Computed values

C18H18Cl2F4N2Pd (space group P-1) by r2SCAN → r2SCAN gap without SOC 2.61 eV
MgCdP2O7 (space group No. 5) by r2SCAN → r2SCAN gap without SOC 4.57 eV
C6H9N7O3 (space group No. 2) by r2SCAN → r2SCAN gap without SOC 2.41 eV
ZrO2 (space group No. 62) by r2SCAN → r2SCAN gap without SOC 4.68 eV [experiment: ZrO2 (phase not stated): band gap 5.8 eV (indirect)]
C3H7O5P (space group P21/c) by r2SCAN → r2SCAN gap without SOC 5.60 eV
Ag2Pd(SO4)2 (space group P-1) by r2SCAN → r2SCAN gap without SOC 1.73 eV
IrSe2 (space group No. 62) by r2SCAN → r2SCAN gap without SOC 0.24 eV [experiment: optical gap 1.0 eV (300 K, direct, approximate)]
CdTe (space group No. 62) by r2SCAN → r2SCAN gap without SOC 0.86 eV [experiment: CdTe (F-43m): band gap 1.56 eV (0 K)]
BaSnAs2 (space group No. 122) by r2SCAN → r2SCAN gap without SOC 0.66 eV
IrBr3 (space group P-31m) by r2SCAN → r2SCAN gap without SOC 1.78 eV
Cu2HgSiTe3Se (space group No. 8) by r2SCAN → r2SCAN gap without SOC 0.16 eV
Cs2Pt(CN)4Cl2 (space group C2/c) by r2SCAN → r2SCAN gap without SOC 3.04 eV